We ran HSE06 on a neutral O vacancy (site 4 of 10) in Li6CuB4O10 (space group P1) (42-atom supercell) and found that its computed gap between filled and empty levels is 2.167 eV, its net spin moment of the cell is 0.000 μB and its largest spin moment on one atom is 0.000 μB.
We ran optB88-vdW on a neutral Pt-on-Hf antisite in HfZrPtSe6 (space group P3m1) (36-atom cell) and found that its computed gap between filled and empty levels is 0.122 eV.
We ran SCAN on Sb substituting for Al in Mn2CoAl (space group F-43m) (25% Sb) and found that its computed gap between filled and empty levels is 0.000 eV.
We ran HSE06 on W at the Hg position in stannite-type Cu2HgSnTe4 (on 1 of 4 sublattice sites) and found that its computed gap between filled and empty levels is 0.000 eV, its net spin moment of the cell is 1.999 μB and its largest spin moment on one atom is 1.316 μB.
We ran MS-B86bl on a neutral Ga antisite on the P site (site 3 of 3) in ordered GaP0.75As0.125Sb0.125 (space group Amm2) (32-atom supercell) and found that its computed gap between filled and empty levels is 0.000 eV.
When Ta at the Cu position in stannite-type Cu2ZnSiTe4 (on 1 of 10 sublattice sites) is calculated with SOGGA (remark: doubtful: the moment doesn't fit the electron count, so bands are partly filled on this k-mesh), the computed gap between filled and empty levels is 0.000 eV.
When Cl at the As position in SC16 GaAs (on 1 of 16 sublattice sites) is calculated with LDA, the computed gap between filled and empty levels is 0.077 eV.
We ran PBEsol on Sn at the Sb position (site 1 of 2) in Ba3Sb2O (space group Pbam) (on 1 of 16 sublattice sites) and found that its computed gap between filled and empty levels is 0.000 eV.